r2SCAN+rVV10 gives Ir on In's site in zinc-blende InSb [F-43m] a Bader charge of the Ir atom (defect charge +1) of -0.67 e and a Bader charge of the Ir atom (defect charge 0) of -0.72 e.
r2SCAN meta-GGA predicts that C on O's site with added H near the interface of amorphous Al2O3 on amorphous InGaZnO4 (6.9 Å into the amorphous InGaZnO4 from interface 1) (remark: one site in one model; includes a wider rearrangement of the stack; an unsure charge correction; its depth differs with its charge; not checked against measurements) has a binding energy (positive if bound) relative to a free H atom (charge +4 before and after) of 1.07 eV.
DFT-LDA gives perovskite SrTiO$_{3}$ with 2 Sr replaced by Nd and 2 Ti by Al in a supercell of 8 formula units (one quasi-random cell, stress-free, space group Amm2, pseudocubic axes a ≤ b ≤ c) (remark: not checked against measurements; functionals disagree on whether it's polar; omits the quantum motion that keeps real SrTiO3 non-polar; includes local shifts around the defects) a mean polar displacement of Ti along a of 0.000 Å, a mean polar displacement of Ti along b of 0.001 Å and a mean polar displacement of Ti along c of 0.001 Å.
r2SCAN-D4/SMD//B3LYP-D4 predicts that the aqueous-phase reaction between HF and SiF$_{3}$(CH$_{2}$OH) forming CH$_{3}$OH and SiF$_{4}$ (purely implicit solvation in pure water, undissociated molecules at 1 M) (remark: checked against only a few measurements; the continuum hydrates HF too weakly) has a Gibbs energy of reaction at 25 °C of -130.1 kJ/mol.
harmonic transition-state theory on rev-vdW-DF2 predicts that the loss of one Cl atom from adsorbed TiCl$_{4}$ to the Si/Ti-terminated Ti$_{5}$Si$_{3}$(0001) surface, leaving TiCl$_{3}$* and Cl* (remark: this method missed its lab check on barriers; the program warned about an electronic state; it probably has a faster way to split) has a log10 of the forward rate constant in s⁻¹ (200 °C) of 12.1, a log10 of the forward rate constant in s⁻¹ (300 °C) of 12.1, a log10 of the forward rate constant in s⁻¹ (400 °C) of 12.2, a log10 of the backward rate constant in s⁻¹ (300 °C, per site at unit coverages) of -7.8 and a log10 of the reaction probability per collision from the gas (300 °C) of 0.0.
r2SCAN + one-dimensional multiphonon theory with HSE06 coupling predicts that the As$_\text{Al}$ defect in alpha-Al$_{2}$O$_{3}$ [R$\bar{3}$c] (spin magnetic moments of 1 and 0 μB in charge states +1 and 0, respectively) (remark: one charge is never the lowest (negative U); such values missed their lab check badly, and real capture can be far faster) has a direct multiphonon capture cross-section at 300 K (hole capture at charge 0) of 9e-18 cm².
r2SCAN meta-GGA predicts that vacancy-assisted palladium migration in MoSi$_{2}$ [I4/mmm] (on the Mo sublattice, in a pair with one Mo vacancy) (remark: not checked against measurements; an upper bound; activation energies built on it missed their lab check) has a migration barrier (within the (001) plane) of 6.23 eV, a upper bound on the migration barrier (in all three dimensions) of 7.15 eV and a top of the highest hop in which the guest moves (above the lowest guest-vacancy pair) of 4.65 eV.
r2SCAN meta-GGA predicts that a Ga atom (bonded to 5 O; 3.70 Å from the defect) at an O vacancy (charge 0; the missing O was bonded to 3 In and 1 Ga; nearest metals In at 1.9 Å, In at 2.1 Å, In at 2.4 Å, Ga at 2.4 Å and Ga at 3.7 Å) in amorphous multicomponent oxide with In, Ga and Zn cations in a mole ratio of 3:2:1 (remark: not checked against measurements; a learned potential made the glass; it may ionize in a larger cell; with the core hole its sign may differ) has an initial-state Ga 1s binding-energy shift (relative to its element's mean in the defect-free film) of -0.16 eV and an initial-state Ga 1s binding-energy shift (relative to the same atom without the defect) of -0.20 eV.
r2SCAN meta-GGA predicts that decohesion between adjacent (0001) planes in HfB$_{2}$ [P6/mmm] (AlB$_{2}$ structure, interlayer spacing of 1.74 Å at the cleavage plane before separation, one face B-terminated and the other Hf-terminated) (remark: r2SCAN probably overstates the clean faces' magnetism) has a rigid separation energy (at a rigid opening of 0.15 Å) of 0.203 J/m², a rigid separation energy (at a rigid opening of 0.3 Å) of 0.703 J/m², a rigid separation energy (at a rigid opening of 0.45 Å) of 1.377 J/m², a rigid separation energy (at a rigid opening of 0.6 Å) of 2.111 J/m², a rigid separation energy (at a rigid opening of 0.67 Å) of 2.474 J/m² and a rigid separation energy (at a rigid opening of 0.8 Å) of 3.147 J/m².
a collision-limit estimate on r2SCAN-D4//PBE0-D3(BJ) predicts that the gas-phase reaction Ru(CO)4(NH3) → Ru(CO)4 + NH3 (remark: not checked against measurements) has a log10 of an upper bound on the high-pressure rate constant in s⁻¹ (200 °C) of 7.6, a log10 of an upper bound on the high-pressure rate constant in s⁻¹ (300 °C) of 9.4 and a log10 of an upper bound on the high-pressure rate constant in s⁻¹ (400 °C) of 10.6.
B3LYP-D4/C-PCM predicts that the first intermediate in the aqueous cleavage of the Sn-O bond of Sn(OH)-OSnOH (a cluster model of SnO) by H2O2 (keeping its O-O bond) (3 further explicit waters, etchant at 1 mol/L, a path on which the metal first binds the new group; at this point: with the bond whole and a new group other than water on the metal) has a Sn-O distance (bond to the leaving group) of 2.220 Å.
DD-r2SCAN predicts that As on Si's site next to vanadium (V, which isn't a vacancy) on Si's site in 4H-SiC [P63mc] (in its lowest form at each charge) (remark: the pair may not be bound; not checked against measurements) has a transition level above valence band (+2/+1) of 0.72 eV, a pressure coefficient of the transition level's height above the valence band (+2/+1) of 10 meV/GPa and a pressure coefficient of the transition level's depth below the conduction band (+2/+1) of -7 meV/GPa.
PBEsol on HSE06 geometries predicts that the Pd$_\text{Zn}$ defect in wurtzite ZnO (charge +1, spin 3/2, about C3v symmetry, nucleus: Zn with 4 O at 1.96 to 2.01 Å, 3.29 Å from the atom with the most spin, mean of 3 alike) has a quadrupole coupling eQVzz/h of ⁶⁷Zn of 9.19 MHz and a net spin on the atom (in its Voronoi cell) of 0.009 electrons.
harmonic transition-state theory on RPBE//rev-vdW-DF2 gives the reaction Sc(N(CH3)2)3* → Sc(CH3NCH2)(N(CH3)2)2* + H* on Al/Sc-terminated Al3Sc(111) precovered with 15.3 Al per nm² (2.03 nm² cell) (remark: the surface itself rearranges; an adsorbed state may be short-lived; the barrier may be far too high, as the path may not begin at the reactant's lowest pose; only an estimate, as no saddle converged; may be too fast, as any rise to the separated fragments isn't counted) a log10 of the forward rate constant in s⁻¹ (200 °C) of -1.1, a log10 of the forward rate constant in s⁻¹ (300 °C) of 1.3 and a log10 of the forward rate constant in s⁻¹ (400 °C) of 3.0.
RPBE//r2SCAN+rVV10 gives the removal of one surface atom as RhI3(g) on clean Rh(111) surface after uptake of 4.0 I atoms/nm² (periodic surface cell, 0.75 nm² in area) (remark: not checked against measurements; an upper bound; its electronic state is in doubt; r2SCAN+rVV10's magnetism here may be an artefact) a removal energy (at the easiest site found, with any ligands taken from the surface) of 6.38 eV.
DFT (PBEsol) gives the band of the antisymmetric Si-C stretch of CH3 bonded to Mo and Si (one mode per cell) at the reacting site before the step F* + SiMe3* → SiMe3F (earlier: SiMe3F dissociates at its bond to F) on pristine Mo(110) slab (computational cell 1.1 nm² in area) a mean length of the stretching bonds of 1.921 Å.
harmonic transition-state theory on optB88-vdW//rev-vdW-DF2 gives the reaction Al(CH3CH(CH2)CH3)3Cl* → Al(CH3CH(CH2)CH3)3* + Cl* on Al/Ir-terminated IrAl(110) (remark: the same calculation in rev-vdW-DF2 missed its lab check on barriers; a bond is so stretched that an adsorbate may be little more than its pieces; the saddle has no imaginary mode on a rigid slab; the barrier may be too low, as DFT didn't follow the whole path) a log10 of the forward rate constant in s⁻¹ (200 °C) of 8.3, a log10 of the forward rate constant in s⁻¹ (300 °C) of 9.2 and a log10 of the forward rate constant in s⁻¹ (400 °C) of 9.8.
rev-vdW-DF2 with HSE06 band edges predicts that the Ni$_\text{Ga}$ defect in ordered Ga$_{0.875}$Al$_{0.125}$As [F$\bar{4}$3m] (alloy with ordered site occupancy, 4a crystallographic site with 4 adjacent arsenic atoms, 2.46 Å away on average, μ$_{i}$ set to the energy per atom of each pure element) (remark: not checked against measurements) has a formation energy with Fermi level in mid gap of 1.40 eV and a most stable charge with Fermi level in mid gap of -1 e.
r2SCAN meta-GGA predicts that wz-Zn$_{0.67}$Mg$_{0.33}$O with Sn and compensating vacancies on 4.17% and 4.17% of the cation lattice sites, respectively (0 GPa, one Zn$_{28}$Mg$_{16}$Sn$_{2}$O$_{48}$ quasirandom supercell, spatially uniform +P to −P switching through P6_3/mmc) (remark: not checked against measurements) has a switching barrier of 21.8 meV per formula unit, an energy of the reversed state relative to the start, with the dopants left in place of -4.3 meV per formula unit and a spontaneous polarization (half the charge switched along c) of 69.6 μC/cm².
HSE06 hybrid DFT predicts that Pd on Al's site in wurtzite AlN [P63mc] (charge 0, spin 3/2, about C3v symmetry, nucleus: Pd with 4 N at 2.08 to 2.10 Å, part of the defect and with the most spin) (remark: transition-metal guests' couplings missed their lab check; the orbital term is left out, and may be large) has an axial ¹⁰⁵Pd hyperfine coupling b (A∥ = a + 2b) of 1.48 MHz.
r2SCAN meta-GGA predicts that InAs [F$\bar{4}$3m] ((111)[11$\bar{2}$] shear with a fixed superimposed hydrostatic pressure of 4 GPa, other stresses relaxed to their hydrostatic values, stress and strain in excess of the hydrostatic preload) has a lowest phonon frequency (over a small supercell's wavevectors without the translations, negative if imaginary, at 28% shear strain) of 1.00 THz.
DFT (PBEsol) predicts that the band of the bend of SiH bonded to Ge and two Si (2 modes per cell) at the reacting site after the step Ge2H6(g) → Ge2H5* + H* (at the two atoms of one dimer (bare Si and bare Ge)) on otherwise H-covered Si(001)-2×1 (2.4 nm² cell) (remark: the product may have lower forms) has a harmonic wavenumber (intensity-weighted mean) of 590 cm-1.
PBEsol + non-self-consistent spin-orbit coupling on rescaled r2SCAN geometries predicts that a free-standing 1.32 nm thick (110) film of Os2Al3 [I4/mmm] (6 atomic layers) has a density of states at the Fermi level of 0.644 states/(eV atom).
r2SCAN+rVV10 gives Y atom adsorbed on the surface of a freestanding 1T-PtSe$_{2}$ monolayer (remark: depends on the cell's size; the same atoms are lower as another defect; not checked against measurements) a binding energy of the free neutral atom to the sheet (positive if bound) of 4.97 eV.